First-principles data

When Ca3Be6(B3O10)(BO3)2F (#176) is calculated with r2SCAN meta-GGA, the E_form is -3.02 eV/atom.
When Cs2SiOSe2 (#12) is calculated with r²SCAN+rVV10, the hole effective mass along the b axis is 2.1 m_0, the hole effective mass mh* at 3° to the [10−1] axis is 3.8 m_0 and the hole effective mass mh* at 22° to the [101] axis is 5.0 m_0.
When Fe2NiZn (#99) is calculated with HSE06 hybrid DFT, the computed bandgap is 0.00 eV.
We ran r2SCAN meta-GGA on double perovskite NaLa2TaO6 and found that its mean atoms-in-molecules (AIM) basin volume for Na is 7.5 Å³, its mean atoms-in-molecules (AIM) basin volume for La is 18.5 Å³, its mean atoms-in-molecules (AIM) basin volume for Ta is 8.8 Å³ and its mean atoms-in-molecules (AIM) basin volume for O is 14.2 Å³.